First-principles data

beta-gallium oxide (C2/m, No. 12), complex formed by H at an interstitial site and Li at the Ga position (Hᵢ–Li_Ga), charge +1, spin 1, on the Ga site with 4 O at a mean 1.84 Å, about Cs symmetry, nucleus: Li with 4 O at 1.84 to 1.96 Å and 1 H at 2.11 Å, part of the defect, 1.88 Å from the atom with the most spin | hybrid DFT (HSE06) | isotropic HFCC of ⁷Li -3.57 MHz | anisotropic ⁷Li hyperfine constant b (A∥ = a + 2b) 1.54 MHz | nuclear quadrupole coupling constant of lithium-7 0.18 MHz | site spin magnetisation (Voronoi-cell integration) -0.006 electrons | spin-up minus spin-down s occupation in the atom's PAW sphere -0.001 electrons | net p-electron spin within the atom's projector augmented-wave sphere -0.002 electrons
hydroxylated α-Al₂O₃(0001) slab carrying 15.3 bridging OH groups per square nanometre, reaction O-H* + O-Sn(OH)3* → (O)2Sn(OH)2* + H2O (condensation; following O-H* + SnCl4 → O-SnCl3* + HCl and then O-SnCl3* + H2O → O-SnCl2(OH)* + HCl and then O-SnCl2(OH)* + H2O → O-SnCl(OH)2* + HCl and then O-SnCl(OH)2* + H2O → O-Sn(OH)3* + HCl; the grafted Sn is bonded to one O and two OH of the surface), 1.37 nm² cell | transition-state theory on HSE06-D3(BJ)//r²SCAN+rVV10 (remark: not checked against measurements; a higher saddle may lie on the way; the products lie above the transition state) | common logarithm of the barrier-crossing rate coefficient in s⁻¹ at 100 °C 5.0 | common logarithm of the barrier-crossing rate coefficient in s⁻¹ at 200 °C 6.5 | common logarithm of the barrier-crossing rate coefficient in s⁻¹ at 300 °C 7.5 | common logarithm of the barrier-crossing rate coefficient in s⁻¹ at 400 °C 8.2
silicon replacing Hf at the (1̄11) twin boundary in monoclinic HfO₂, charge 0, one solute atom per 1.32 nm² | hybrid DFT (HSE06) (remark: not checked against measurements) | minimum segregation energy over all sites, relative to a substitutional site in bulk HfO₂ (negative if bound) -1.54 eV
Re (P63/mmc), free-standing 1.9 nm thick (10-11) film, 18 atomic layers, both faces Re-terminated and cut 0.35 Å above the next layer, 300 K, current along [11-2-3] | DFT (r2SCAN) (remark: not checked against measurements) | width-normalized ballistic conductance 15.7 G₀/nm | area-normalized ballistic conductance 0.643 ×10¹⁵ S/m² | area-normalized ballistic conductance relative to bulk 0.461 | conductivity relative to bulk at the same constant relaxation time 0.213
Si-doped GaAlAs₂ (P-4m2, 1.4×10²¹ cm⁻³, 12.5% of Ga sites substituted), ordered alloy, periodic array of neutral dopants, at the undoped r2SCAN lattice, no spin-orbit coupling | HSE06 on r²SCAN geometries (remark: this method missed its lab check) | shift of the absorption onset to higher energy on filling the rigid bands of the undoped host with as many electrons 0.486 eV | rigid-band electron optical effective mass of the undoped host at equal carrier density 0.356 m₀ | unscreened plasma energy of the undoped host in the rigid-band approximation at the same electron concentration 2.30 eV
the first intermediate in the aqueous cleavage of the W-O bond of WO2(OH)-OWO2OH (a cluster model of WO3) by H3PO4, no further explicit waters, etchant at 1 mol/L, a path on which the metal first binds the new group; at this point: with the bond whole and a new group other than water on the metal | ωB97M-V/SMD//B3LYP-D4 | W-O WBO (bond to leaving group) 0.72 | IAO atomic charge at the W centre 2.12 e | leaving O atom charge (IAO) -0.79 e
amorphous 5:1:3 indium-gallium-zinc oxide, O atom (bonded to 1 In and 2 Ga; 3.46 Å from the defect) at interstitial H (charge -1; as H on metal; nearest metals Zn at 1.7 Å, In at 1.9 Å, In at 2.7 Å, In at 3.3 Å and Ga at 3.3 Å) | LAK on r²SCAN geometries (remark: such values missed their lab check; a learned potential made the glass; usually not the lowest form at this charge) | ¹⁷O C_Q 5.07 MHz
single hydrogen atom adsorbed on a suspended TiS₃ monolayer | r²SCAN+rVV10 (remark: a carrier spreads over the cell; the same atoms are lower as another defect; such values missed their lab check) | E(0/-1) - E_VBM 0.68 eV | E_CBM - E(0/-1) -0.16 eV | position of the 0/-1 defect transition level relative to E_vac -4.91 eV
a single W adatom on Cu(111) with W in a quarter of its top layer | r²SCAN+rVV10 (remark: this method missed its lab check on metal adatoms; the adatom is metastable, as it's lower once it enters or rearranges the surface; the adatom is partly embedded, or the surface buckles under it; the added element's arrangement is assumed) | adsorption energy relative to the free atom (negative = bound) -5.350 eV
elementary step SiH₃Cl* → SiH₃* + Cl* on the Cl-precovered (9.9 per nm²) Si-terminated CoSi₂(111) surface, 1.12 nm² cell | harmonic transition-state theory on RPBE//rev-vdW-DF2 (remark: the layer has a lower arrangement that the search missed; the saddle has no imaginary mode on a rigid slab; the layer rearranges into a higher form than its reference, and a lower one may exist; may include a further rebuilding of the surface; DFT didn't follow the whole path) | log10 of the unblocked reaction probability per gas-surface encounter at 300 °C (no blocking by the layer) -52.4
HfSiO4 (I41/amd), Si on Hf's site next to Ti on Hf's site, charge +1, spin 1/2, about C1 symmetry, nucleus: Si with 4 O at 1.56 to 1.68 Å, 1.68 Å from the atom with the most spin | PBEsol on HSE06 geometries | site spin magnetisation (Voronoi-cell integration) -0.010 electrons
amorphous 4:1:1 indium-gallium-zinc oxide, O atom (bonded to 4 In; 3.92 Å from the defect) at an O vacancy holding one H (charge +1; as H on metal; the missing O was bonded to 3 In; nearest metals In at 2.1 Å, In at 2.2 Å, In at 2.9 Å, In at 3.7 Å and In at 3.7 Å) | DFT (r2SCAN) (remark: such values missed their lab check; a learned potential made the glass) | ¹⁷O C_Q 4.46 MHz | EFG asymmetry parameter η 0.57